First-principles data

At the rev-vdW-DF2//r2SCAN+rVV10 level, the etch step NF3(g) → 2 F (each on 1 Al) + NF (on 2 Al and 2 O), with the surface's Al-O formed, and Al-O parted (NF3 breaking its N-F bond) on bare a-Al2O3 (lateral cell size: 1.11 nm²) (remark: not checked against measurements; one patch of a glass that a learned potential made) shows an E_ads of the reactant (negative if bound) of -0.37 eV and a product energy relative to the separated reactants of -3.96 eV.
According to r2SCAN+rVV10, the reaction B-O-H* + SiCl4 → B-O-SiCl3* + HCl (next cycle's ligand exchange; following O-H* + BCl3 → O-BCl2* + HCl and then O-BCl2* + H2O → O-BCl(OH)* + HCl and then O-BCl(OH)* + H2O → O-B(OH)2* + HCl; the grafted B is bonded to one O of the surface) on hydroxylated α-cristobalite SiO2(101) (single silanols, 4.9 OH/nm²) (computational cell spanning 1.63 nm^2) (remark: not checked against measurements) has an E_ads before reaction (negative = bound) of -0.45 eV, a ΔE from infinitely separated reactants to infinitely separated products of -0.10 eV, an energy of reaction ΔE_r at the most favourable site studied (reactants and products both separated) of -0.22 eV, a net energy change for adsorption plus surface reaction, starting from separated reactants and excluding product desorption of -0.54 eV and an E_des of the gas-phase product of 0.44 eV.